Calculated properties

r2SCAN ΔSCF on r2SCAN+rVV10 geometries gives a surface O atom (bonded to H and Si, and to Zr of the adsorbate; 0.1 Å below the adsorbate-free surface's top heavy atom; one of 2 alike) beside reacted ZrCl4 (split into Cl3Zr (on O) and Cl (with no bond to the surface)) on Si(111) slab with every first-layer Si terminated by a single OH (adsorbate coverage of 0.87 per nm²) (remark: its lab check passed, but had no case like this; an idealized termination; other products may be lower) an O 1s binding energy (referenced to the vacuum level of the adsorbate-free surface, calibrated to one measured line) of 537.35 eV. RPBE//r2SCAN+rVV10 gives the ligand transfer F* + TiCl4 → Cl* + TiFCl3, which hands Cl to a top Hf atom (originally bonded to 5 F and 3 O; already with 2 Cl in place of as many F; already 2.8 Å from its original site) on fluorinated m-HfO2(-111) with 18.3 F/nm² (in-plane supercell area: 1.31 nm2) (remark: r2SCAN+rVV10 missed its lab check on barriers; a higher saddle may lie on the way; a lower path may exist; the barrier may be largely the molecule's release from another site; the starting surface has a lower form; the surface is metastable, as it has a lower form) an energy of the TS referenced to the separated reactants of 2.18 eV and a backward barrier from the adsorbed product state of -0.09 eV. r2SCAN meta-GGA gives carbon replacing germanium at the Shockley partial of 90° character in cubic Ge [No. 227] (Burgers vector 1/6⟨112⟩, line along ⟨110⟩, glide plane (111), core structure: glide set, with the single-period reconstruction, one defect per 16.1 Å of line) a distance between C and its closest neighboring atom at the core, charge 0 of 2.04 Å, a Loewdin partial charge of the carbon atom at the dislocation core, for overall defect charge 0 of -0.64 e, a distance from the dislocation core center to the most stable site, q = 0 of 4.0 Å and a Voronoi excess volume, before segregation, of its most favourable core site at charge 0 of -6.1 %. r2SCAN meta-GGA gives an O atom (bonded to 1 In, 1 Ga and 1 Zn; 3.44 Å from the defect) at an O vacancy (charge +2; the missing O was bonded to 1 In, 1 Ga and 1 Zn; nearest metals Zn at 2.2 Å, In at 2.4 Å, Ga at 2.7 Å, Ga at 3.2 Å and Ga at 3.8 Å) in amorphous In-Ga-Zn oxide (In:Ga:Zn = 1:4:1) (remark: such values missed their lab check; a learned potential made the glass) a C_Q(¹⁷O) of 6.03 MHz and a ηQ of 0.13. HSE06 hybrid DFT predicts that a nitrogen dopant on an oxygen site paired with an aluminum dopant on an indium site in c-In2O3 (charge 0, spin 1/2, on the In site with 6 O at a mean 2.18 Å, about C1 symmetry, nucleus: In with 5 O at 2.14 to 2.29 Å and 1 N at 2.22 Å, 2.22 Å from the atom with the most spin) (remark: the isotropic part lacks core polarization) has an A(¹¹⁵In) principal value (smallest in magnitude) of -174 MHz, an intermediate-magnitude principal value of the ¹¹⁵In hyperfine tensor of -178 MHz and a largest-magnitude principal value of the ¹¹⁵In hyperfine tensor of -187 MHz. LAK on r2SCAN geometries gives an In atom (bonded to 5 O and 1 H; to 6 O without the defect; 1.92 Å from the defect) at an O vacancy holding one H (charge -1; as H on metal; the missing O was bonded to 2 In and 1 Ga; nearest metals In at 1.9 Å, In at 2.0 Å, Ga at 2.8 Å, In at 3.4 Å and In at 3.4 Å) in non-crystalline In-Ga oxide of metal composition In:Ga = 2:1 (remark: such values missed their lab check, which had only other elements; a learned potential made the glass; it may ionize in a larger cell; metals trap two of the electrons, and in HSE06 such forms are almost never as stable as charge +1; includes a lasting rearrangement of the glass) a C_Q(¹¹⁵In) of -174 MHz. r2SCAN meta-GGA gives an Sb atom occupying an Zr site in amorphous ZrB2 (site average) (remark: not checked against measurements; a learned potential made the glass; sites were chosen for an easy hop of the host's atom) a ΔE‡ for the hop into a neighboring Zr vacancy of 1.01 eV. LAK on r2SCAN geometries gives a Zn atom (bonded to 4 O; 3.57 Å from the defect) at interstitial H (charge -1; as H on metal; nearest metals Zn at 1.8 Å, In at 2.0 Å, Zn at 2.0 Å, Ga at 3.1 Å and Zn at 3.6 Å) in amorphous In-Ga-Zn oxide (In:Ga:Zn = 1:3:2) (remark: such values missed their lab check; a learned potential made the glass; usually not the lowest form at this charge; includes a lasting rearrangement of the glass) a ⁶⁷Zn quadrupolar coupling constant C_Q of 26.6 MHz.